Simulation summary

formula; space group; system; functional; remark; result
La2Pt4PdGa3; C222, No. 21; Ga-site Zn (8-fold site), 1 of 9 replaced; HSE12; -; density of states within about 0.4 eV of the Fermi energy 0.322 states/eV per atom
W3SnS4Se4; Pm, No. 6; S-site P (site 1 of 4), 1 of 8 replaced; rVV10; -; density of states within about 0.4 eV of the Fermi energy 0.348 states/eV per atom
MnWO4; P-1, No. 2; Mn-site Cu, 1 of 6 replaced; HISS; doubtful: the cell isn't fully relaxed; "density of states within about 0.4 eV of the Fermi energy 0.050 states/eV per atom; spin polarisation in the vicinity of the Fermi level -19.43 %; net spin magnetization integrated over the cell 6.5 Bohr magnetons; largest on-site spin moment 4.461 Bohr magnetons"
CrAu6In; P4/mmm, No. 123; neutral Au-on-In antisite, 32-atom supercell; OFR2; not the ground state; "density of states within about 0.4 eV of the Fermi energy 0.393 states/eV per atom; spin polarisation in the vicinity of the Fermi level 3.91 %; net spin magnetization integrated over the cell 16.78 Bohr magnetons; largest on-site spin moment 3.813 Bohr magnetons"
GeSi6C6Sn; Cm; neutral C vacancy (site 4 of 6), 28-atom cell; DFT (PBEsol); -; density of states within about 0.4 eV of the Fermi energy 0.131 states/eV per atom
InBi4Te7; P-3m1, No. 164; -; r2SCAN+SOC; -; density of states within about 0.4 eV of the Fermi energy 0.262 states/eV per atom
TiMnCu4Ga2; P4/mmm; Hf substituting for Ti, 1 in 4; r2SCAN meta-GGA; -; "density of states within about 0.4 eV of the Fermi energy 0.324 states/eV per atom; spin polarisation in the vicinity of the Fermi level 9.84 %; net spin magnetization integrated over the cell 16.47 Bohr magnetons; largest on-site spin moment 3.958 Bohr magnetons"
Cs4TlBi3; Pmm2; neutral F interstitial, 32-atom cell; r2SCAN+SOC; -; density of states within about 0.4 eV of the Fermi energy 0.396 states/eV per atom
BaNiSb; P213; -; DFT (PBEsol); -; "density of states within about 0.4 eV of the Fermi energy 0.623 states/eV per atom; VRH shear modulus G 19.66 GPa; isotropic Young's modulus in the Voigt–Reuss–Hill (VRH) scheme 53.05 GPa; second-order elastic constant C11 80.69 GPa; second-order elastic constant C12 47.56 GPa; second-order elastic constant C44 22.05 GPa"
Mg2Pd3Sn2; R3m; -; r2SCAN meta-GGA; -; density of states within about 0.4 eV of the Fermi energy 0.363 states/eV per atom
Y3Au2Ag3; P31m, No. 157; neutral Y vacancy, 24-atom supercell; DFT (PBEsol); -; density of states within about 0.4 eV of the Fermi energy 0.632 states/eV per atom
Ca2RhIn3; P63/mmc, No. 194; -; DFT (PBEsol); -; density of states within about 0.4 eV of the Fermi energy 0.505 states/eV per atom
Zr3Pt2AuAl3; P31m, No. 157; Pt-site Pd, 1 of 6 replaced; HISS; -; density of states within about 0.4 eV of the Fermi energy 0.360 states/eV per atom
Ca2Zn7In; P-4m2; -; LDA+SOC; -; density of states within about 0.4 eV of the Fermi energy 0.452 states/eV per atom
Ta3B2; P4/mbm, No. 127; -; vdW-DF3-opt1; -; density of states within about 0.4 eV of the Fermi energy 0.289 states/eV per atom
Sc6Al2N; Fm-3m, No. 225; -; HSE06 hybrid DFT; -; density of states within about 0.4 eV of the Fermi energy 0.691 states/eV per atom
NiAg8In5; Pm, No. 6; -; HISS; -; density of states within about 0.4 eV of the Fermi energy 0.260 states/eV per atom
SnGeC3Si7; Cm, No. 8; -; DFT (PBEsol); -; "density of states within about 0.4 eV of the Fermi energy 0.247 states/eV per atom; alloy formation enthalpy from the Cm parent compounds SnGe4Si7 and SnC4Si7 -0.056 meV/atom"
ordered Hf1.5Zr0.5CN; R3m, No. 160; -; r2SCAN+SOC; -; density of states within about 0.4 eV of the Fermi energy 0.221 states/eV per atom
Na2AgPbCl6; R3, No. 146; Cl-site S (site 2 of 2), 1 of 24 replaced; DFT-LDA; -; density of states within about 0.4 eV of the Fermi energy 0.312 states/eV per atom
Pt5Pd7; Cm; neutral Pd vacancy (site 2 of 7), 36-atom cell; r2SCAN meta-GGA; -; density of states within about 0.4 eV of the Fermi energy 1.512 states/eV per atom
Nb3Mn2Co7; C2/m; Pt substituting for Co (6-fold site), 1 in 21; optPBE-vdW; -; "density of states within about 0.4 eV of the Fermi energy 1.432 states/eV per atom; spin polarisation in the vicinity of the Fermi level -3.60 %; net spin magnetization integrated over the cell 12.5 Bohr magnetons; largest on-site spin moment 2.174 Bohr magnetons"
TiW2; Fd-3m, No. 227; -; LAK; -; density of states within about 0.4 eV of the Fermi energy 0.437 states/eV per atom
ordered ScSe0.75S0.25; Cmmm, No. 65; -; MS-B86bl; -; density of states within about 0.4 eV of the Fermi energy 0.489 states/eV per atom
La2RhBi4; P-4m2, No. 115; neutral Bi vacancy (site 3 of 3), 28-atom supercell; r2SCAN meta-GGA; -; density of states within about 0.4 eV of the Fermi energy 0.649 states/eV per atom
Fe5CoPd2Ni2; P4/mmm, No. 123; Fe-site Mn (next to 4 Co, 4 Fe and 4 Ni), 10% Mn doping; DFT (PBEsol); -; "density of states within about 0.4 eV of the Fermi energy 0.935 states/eV per atom; spin polarisation in the vicinity of the Fermi level -46.25 %; net spin magnetization integrated over the cell 35.29 Bohr magnetons; largest on-site spin moment 3.045 Bohr magnetons"
Pd14SnSb; P4/mmm; -; HSE06 hybrid DFT; -; density of states within about 0.4 eV of the Fermi energy 0.568 states/eV per atom
ordered Hf0.5Zr0.5AsS; C2, No. 5; neutral H interstitial, 30-atom supercell; DFT (PBEsol); -; density of states within about 0.4 eV of the Fermi energy 0.147 states/eV per atom
MgZr3Rh4; R-3m, No. 166; -; r2SCAN meta-GGA; -; density of states within about 0.4 eV of the Fermi energy 0.723 states/eV per atom
Au8Al3; R-3c; Pb substituting for Al (site 3 of 3), 1 in 12; r2SCAN+SOC; -; density of states within about 0.4 eV of the Fermi energy 0.211 states/eV per atom
CaZrIr4Si4; P4/mmm; Pt substituting for Ir, 1 in 12; vdW-DF-cx; -; density of states within about 0.4 eV of the Fermi energy 0.317 states/eV per atom
Nb8Pt; Fmmm; -; DFT-LDA; -; density of states within about 0.4 eV of the Fermi energy 0.918 states/eV per atom